Simulation summary

| crystal | space group | method | formation energy [eV per atom] |
|---|---|---|---|
| Mg30CdFeO32 | P4/mmm | r2SCAN+U | -2.93 |
| Co4Al5Si | C2/m | r2SCAN meta-GGA | -0.38 |